Simulation summary

Crystal, Case, Theory, Remark, Result
"slab model of the orthorhombic Pca21 HfO2 (001) surface (free-standing, 6 cation layers)", "polar axis along c, uptake of 2 NH3 per face per 26 Å² cell, face polarity as cut", LDA on r2SCAN+rVV10 geometries, "not checked against measurements; the film left that phase as it relaxed, and what it became depends on the search", "slab energy in excess of the bulk crystal and free NH3 at 0 K, divided by the total area of both surfaces -0.006 J m⁻²; ΔE vs. bulk m-phase (P21/c) and free NH3 at 0 K 47.0 meV per cation"
a free-standing (011) film of 8 cation layers cut from polar orthorhombic (Pca21) ZrO2, "polar axis c, with 3 HF taken up on each face per 38 Å² cell", PBEsol on r2SCAN+rVV10 geometries, not checked against measurements; includes the effect of the field from its faces' net charge, "slab energy in excess of the bulk crystal and free HF at 0 K, divided by the total area of both surfaces -0.735 J m⁻²; ΔE vs. bulk m-phase (P21/c) and free HF at 0 K -164.6 meV per cation"
"t-Hf0.5Zr0.5O2 (100) slab in vacuum (P42/nmc, 8 cation layers)", "Miller indices referred to a 3.6 × 3.6 × 5.2 Å cell, alternating Hf and Zr planes, clean surface", r2SCAN+rVV10, "not checked against measurements; the film left that phase as it relaxed, and what it became depends on the search", slab energy in excess of the bulk crystal divided by the total area of both surfaces 1.605 J m⁻²; ΔE vs. bulk monoclinic (P21/c) 559.0 meV per cation; absolute vacuum-level difference between the two surfaces 0.00 eV